Calculated properties

GGA-PBE predicts that ArC6 (Im-3m, No. 229) has a magnetization M of 0.00 μ_B/atom.

r2SCAN+rVV10 gives ordered Cs0.25Li0.75F (P4/nmm, No. 129) an average volume per atom of 12.0 A^3/atom.

GGA-PBE predicts that CeOsSi2 (Immm, No. 71) has a formation enthalpy of -0.63 eV atom⁻¹.

HSE06+D3 gives RbLa2I4Br (I4/mcm, No. 140) an average volume per atom of 34.5 A^3/atom.